Calculated properties

At the HSE06 hybrid DFT level, NbWFe2Co8 (space group P-4m2) (2 + 2 superlattice) shows a D(E) averaged from about 0.4 eV below to about 0.4 eV above EF of 0.441 states/eV per atom, a spin polarization P close to the Fermi level of -3.93 % and a maximum site-projected spin moment of 3.309 μ_B.
At the rev-vdW-DF2 level, a sheet of LaFI2 (two layers, parallel, I over I) shows an IP of 6.57 eV.